Simulation summary

HSE12s predicts that Ba6MgZnO8 in R32 (remark: doubtful: it includes the strain energy of another functional's geometry) has an energy of mixing ΔE_mix (reference states: Ba3ZnO4 and Ba3MgO4, both in space group R-3c) of -0.137 meV atom⁻¹.